r2SCAN+U gives Ra2UZrO6 in Fm-3m a magnetic moment per atom of 0.00 μ_B/atom.
r2SCAN+U gives Pu2HCl8 in P-1 a magnetic moment per atom of 0.82 μ_B/atom.
r2SCAN+rVV10 predicts that U<sub>2</sub>CrNa<sub>2</sub>Se<sub>6</sub> in C2/m has a magnetic moment per atom of 0.73 μ_B/atom.
r2SCAN predicts that Ti6MoCo in I4/mmm has a magnetic moment per atom of 0.00 μ_B/atom.
r2SCAN gives CuPbLi<sub>2</sub>F<sub>8</sub> in Cmmm a magnetic moment per atom of 0.00 μ_B/atom.
r2SCAN gives IrPdLaO<sub>6</sub> in P-31c a magnetic moment per atom of 0.00 μ_B/atom.
r2SCAN gives Sn<sub>4</sub>Pd<sub>15</sub>V in P4/mmm a magnetic moment per atom of 0.00 μ_B/atom.
r2SCAN predicts that Ni<sub>13</sub>Y<sub>4</sub>C<sub>4</sub> in Cmmm has a magnetic moment per atom of 0.00 μ_B/atom.
r2SCAN gives Y8In in I4/mmm a magnetic moment per atom of 0.00 μ_B/atom.
r2SCAN predicts that IrFe in R-3m has a magnetic moment per atom of 0.00 μ_B/atom.
r2SCAN gives Pt<sub>6</sub>PdNi<sub>2</sub>Ca<sub>3</sub> in R-3m a magnetic moment per atom of 0.00 μ_B/atom.
r2SCAN predicts that KLiMnSe2 in I-4m2 has a magnetic moment per atom of 0.00 μ_B/atom.
r2SCAN gives Ag2F5 in P-1 a magnetic moment per atom of 0.00 μ_B/atom.
r2SCAN+U gives UCs<sub>3</sub>Cl<sub>7</sub> in Cm a magnetic moment per atom of 0.18 μ_B/atom.
r2SCAN+U gives CrMnLi<sub>2</sub>F<sub>6</sub> in P1 a magnetic moment per atom of 0.10 μ_B/atom.
r2SCAN+rVV10 gives PuNp<sub>2</sub>Na<sub>3</sub>Se<sub>6</sub> in C2/m a magnetic moment per atom of 1.08 μ_B/atom.
r2SCAN gives Ni<sub>5</sub>Co in C2/m a magnetic moment per atom of 0.91 μ_B/atom.
r2SCAN predicts that Co<sub>2</sub>CuSe<sub>4</sub> in C2/m has a magnetic moment per atom of 0.00 μ_B/atom.
r2SCAN gives Fe<sub>14</sub>MnV in Cmmm a magnetic moment per atom of 2.32 μ_B/atom.
r2SCAN gives Rh<sub>2</sub>MnNa<sub>2</sub>Se<sub>6</sub> in C2/m a magnetic moment per atom of 0.00 μ_B/atom.
r2SCAN predicts that AlCo<sub>2</sub>Ta<sub>2</sub> in P4/mbm has a magnetic moment per atom of 0.00 μ_B/atom.
r2SCAN predicts that Mn2Co in Cmcm has a magnetic moment per atom of 0.00 μ_B/atom.
r2SCAN+rVV10 gives Nb<sub>6</sub>SrCs<sub>2</sub>Cl<sub>18</sub> in R-3 a magnetic moment per atom of 0.00 μ_B/atom.
r2SCAN predicts that RuCuLiF<sub>6</sub> in Pc has a magnetic moment per atom of 0.22 μ_B/atom.